DFT results

Task: estimate the PBEsol result for AgIn2 (P-3m1, No. 164).
Answer: calculated band gap 0.00 eV
Experimentally, AgIn2 (C16, I4/mcm) has a band gap of 0 eV (a metal, no gap).

Task: estimate the PBE result for AsLiPb (P42/mmc, No. 131) (remark: without LO-TO splitting).
Answer: highest zone-center phonon frequency 519 cm-1